DFT results

According to r2SCAN with spin–orbit coupling, conduction electrons in ordered Mg₀.₅Zn₀.₅Te [Pmn2₁, no. 31] has a Seebeck coefficient at 600 K (doping 1e+18 per cm³) of -490 μV/K, a Seebeck coefficient at 600 K (doping 1e+19 per cm³) of -298 μV/K, a Seebeck coefficient at 600 K (doping 1e+20 per cm³) of -143 μV/K and a Seebeck coefficient at 600 K (doping 1e+21 per cm³) of -76 μV/K.

According to DFT-r2SCAN, HgWO₄ (mercury tungstate) [C2/c, no. 15] has a nearest neighbours (W–O) of 1.74 Å and a nearest neighbours (Hg–O) of 2.05 Å.

According to DFT-r2SCAN, scheelite-type strontium chromate has an electronic permittivity of 3.56, an ionic permittivity of 7.14, a refractive index of 1.89, a birefringence of 0.017, a reflectance below the gap of 0.095 and an electronic polarisability of 9.13 Å³ per formula unit. Experimentally, SrCrO4 (P21/c) has a refractive index of 2.01.

According to r2SCAN+rVV10, Sn2 Te5 [C2/m, no. 12] (at a temperature of 300 K) has a median speed (heat carriers along the best direction) of 1.1 km/s and a median lifetime (heat carriers along the best direction) of 7.1 ps.

According to r2SCAN+rVV10, Br6 O1 Sr4 [P6₃mc, no. 186] has a formation energy of -2.60 eV per atom.

At the DFT-r2SCAN level, Cs₂S₂O₆ (cesium dithionate) [P6₃mc, no. 186] shows an isochoric specific heat at 298 K of 0.417 J/(g K).

At the r2SCAN+U and HSE06 level, As1 Ni1 O4 [I4₁md, no. 109] shows a strongest infrared line of 528 cm-1, a strongest infrared line's intensity of 1090 km/mol, a total infrared intensity of 4250 km/mol and a highest polar longitudinal frequency of 784 cm-1.

At the DFT-r2SCAN level, Bi1 Lu1 O3 [R3c, no. 161] shows a powder d of 9.44 pm/V, a largest d with pump and harmonic polarised alike of 12.9 pm/V and a Miller ratio of 0.148 pm/V.

At the r2SCAN+U and HSE06 level, VP2O6 [C2/c] shows a static dielectric constant of 5.4.

According to r2SCAN and r2SCAN+rVV10, Cs3In2Br9 [P63/mmc] has a static dielectric constant of 6.6.

According to r2SCAN+rVV10, Bi2 Ca2 O1 Sr2 [I4/mmm, no. 139] has a rms displacement at 298 K (Sr, c) of 0.109 Å, a rms displacement at 298 K (Sr, perpendicular to c) of 0.101 Å, a rms displacement at 298 K (Ca, c) of 0.099 Å, a rms displacement at 298 K (Ca, perpendicular to c) of 0.091 Å, a rms displacement at 298 K (Bi, c) of 0.091 Å and a rms displacement at 298 K (Bi, perpendicular to c) of 0.092 Å.

According to HSE06 with spin–orbit coupling, holes in Ba2Cu2ThS5 [C2/m] has a Seebeck coefficient at 900 K (doping 1e+18 per cm³) of 746 μV/K, a Seebeck coefficient at 900 K (doping 1e+19 per cm³) of 548 μV/K, a Seebeck coefficient at 900 K (doping 1e+20 per cm³) of 350 μV/K and a Seebeck coefficient at 900 K (doping 1e+21 per cm³) of 159 μV/K.